Computed values

* amorphous SiO2 surface bearing 4.1 OH groups per nm², reaction O-H* + Mo(cht)(CO)3 → O-Mo(CO)3(cht·H)* (Mo(cht)(CO)3 = tricarbonyl(cycloheptatriene)molybdenum) at a full inhibitor layer of trimethoxy(propyl)silane (bound by Si(nPr)(OMe)3 + H* → SiC5H13O2* + CH4O; 2.8 per nm²), 1.45 nm² periodic slab, gas held at 10 Pa: transition-state theory on HSE06-D3(BJ)//r²SCAN+rVV10 (remark: not checked against measurements; from a constrained structure, not a true saddle; one patch of a glass that a learned potential made; the final products' energy is unknown; the slab has a lower form; with estimated vibrations) log10 of the net rate per site in s⁻¹ at 150 °C, ignoring competing reactions -31.0, log10 of the net rate per site in s⁻¹ at 250 °C, ignoring competing reactions -25.4, log10 of the net rate per site in s⁻¹ at 350 °C, ignoring competing reactions -21.5
* Ru(0001), with a quarter layer of O in hcp hollows (2×2), reaction H2 → H* + H* (on the surface's metal atoms), 1.01 nm² cell, gas at 10 Pa: transition-state theory on rev-vdW-DF2//r²SCAN+rVV10 (remark: r2SCAN+rVV10 missed its lab check on barriers; assumes that the H is carried off) log10 of the net rate per site in s⁻¹ at 150 °C, ignoring competing reactions 5.3, log10 of the net rate per site in s⁻¹ at 250 °C, ignoring competing reactions 5.2, log10 of the net rate per site in s⁻¹ at 350 °C, ignoring competing reactions 5.2, log10 of the net rate per site in s⁻¹ at 450 °C, ignoring competing reactions 5.1
* bare a-Al2O3, reaction [C4H12NSi]* + MoCl5 → Cl* + [C4H12NSi]MoCl4* at a full inhibitor layer of (dimethylamino)trimethylsilane (bound by SiMe3(NMe2) → SiC4H12N* + CH3*; 0.9 per nm²), 1.11 nm² periodic slab, gas held at 10 Pa: transition-state theory on rev-vdW-DF2//r²SCAN+rVV10 (remark: not checked against measurements; from a constrained structure, not a true saddle; in the adsorbed product the ligand only bridges to the surface; one patch of a glass that a learned potential made; the product can fall back, so it assumes a further step that takes 1 s; the true top may be higher; with estimated vibrations) log10 of the net rate per site in s⁻¹ at 250 °C, ignoring competing reactions -13.2, log10 of the net rate per site in s⁻¹ at 400 °C, ignoring competing reactions -13.4, log10 of the net rate per site in s⁻¹ at 550 °C, ignoring competing reactions -13.5
* amorphous Si3N4 with 4.3 NH2 and 4.3 NH per nm², reaction [C6H4N3]* + Ru(EtCp)2 → EtCp* + [C6H4N3]Ru(EtCp) (Ru(EtCp)2 = bis(ethylcyclopentadienyl)ruthenium) at a full inhibitor layer of benzotriazole (bound by benzotriazole + NH2* → C6H4N3* + NH3; 3.4 per nm²), 1.16 nm² cell, gas at 10 Pa: transition-state theory on optB88-vdW//r²SCAN+rVV10 (remark: not checked against measurements; from a constrained structure, not a true saddle; its edge-sharing tetrahedra may be unusually reactive; one patch of a glass that a learned potential made; the final products' energy is unknown; the slab has a lower form; with estimated vibrations) log10 of the net rate per site in s⁻¹ at 150 °C, ignoring competing reactions -90.1, log10 of the net rate per site in s⁻¹ at 250 °C, ignoring competing reactions -73.2, log10 of the net rate per site in s⁻¹ at 350 °C, ignoring competing reactions -61.7